cubic diamond (carbon), substitutional sulfur next to substitutional sulfur, charge -1, spin 1/2, about Cs symmetry, nucleus: C with 2 C at 1.48 Å and 2 S at 1.66 to 1.92 Å, 1.66 Å from the atom with the most spin, mean of 2 alike; DFT-HSE06; A(¹³C) principal value (smallest in magnitude) 10.8 MHz; principal ¹³C hyperfine coupling constant of intermediate magnitude 11.1 MHz; largest-magnitude principal value of the ¹³C hyperfine tensor 44.9 MHz; core contribution to A_iso(¹³C) -12.3 MHz
4H-carborundum, phosphorus on the silicon site next to an interstitial fluorine atom, 4H polytype, charge +1, spin 1/2, on the quasi-cubic site of Si, about C1 symmetry, nucleus: C with 1 P at 1.77 Å, 2 Si at 1.83 to 1.90 Å and 1 F at 2.02 Å, with the most spin; DFT-HSE06 (remark: this charge is never the stable one); A(¹³C) principal value (smallest in magnitude) 17.5 MHz; principal ¹³C hyperfine coupling constant of intermediate magnitude 18.3 MHz; largest-magnitude principal value of the ¹³C hyperfine tensor 218 MHz; core contribution to A_iso(¹³C) -78.2 MHz